Simulation summary

At the ωB97M-V/SMD//B3LYP-D4 with 12 explicit outer waters and a learned potential's vibrations level, the aqueous conversion of [Ge(C2H3O2)(C2H4O2)(OH)3] (trigonal bipyramidal, singlet, ligand bound by 2 carboxyl O, protonated at carboxyl O) to [Ge(C2H3O2)(C2H4O2)(OH)3(H2O)] (octahedral, singlet, ligand bound by 2 carboxyl O, protonated at carboxyl O) (balanced by liquid water; ligand, in any protonation state: acetate) (remark: not checked against measurements; unsure by about 10 kJ/mol) shows a standard Gibbs energy change (ΔG°, 25 °C) of 12.0 kJ mol⁻¹. At the PBE0-D3(BJ)/SMD//B3LYP-D4 with no outer waters level, the aqueous conversion of [Ta(C6H4O2)2(OH)(H2O)2] (pentagonal bipyramidal, singlet, ligand bound by 4 phenolic O) to [Ta(C6H4O2)(C6H5O2)(OH)2(H2O)2] (pentagonal bipyramidal, singlet, ligand bound by 3 phenolic O, protonated at phenolic O) (balanced by liquid water; ligand, in any protonation state: catecholate) (remark: not checked against measurements) shows a standard Gibbs energy change (ΔG°, 25 °C) of 16.8 kJ mol⁻¹. According to ωB97M-V/SMD//B3LYP-D4 with 12 explicit outer waters and a learned potential's vibrations, the aqueous conversion of [In(C2H4N4)(H2O)5]³⁺ (octahedral, singlet, ligand bound by 1 ring N, protonated at ring N) to [In(C2H4N4)(H2O)6]³⁺ (pentagonal bipyramidal, singlet, ligand bound by 1 ring N, protonated at ring N) (balanced by liquid water; ligand, in any protonation state: 3-amino-1,2,4-triazole) (remark: not checked against measurements; unsure by about 10 kJ/mol) has a standard Gibbs energy change (ΔG°, 25 °C) of 24.0 kJ mol⁻¹. At the PBE0-D3(BJ)/SMD//B3LYP-D4 with no outer waters level, the aqueous conversion of [Co(C3H4N2)(H2O)5]²⁺ (octahedral, quartet, ligand bound by 1 ring N, protonated at ring N) to [Co(C3H4N2)(H2O)4]²⁺ (trigonal bipyramidal, quartet, ligand bound by 1 ring N, protonated at ring N) (balanced by liquid water; ligand, in any protonation state: pyrazole) (remark: not checked against measurements) shows a standard Gibbs energy change (ΔG°, 25 °C) of 22.0 kJ mol⁻¹.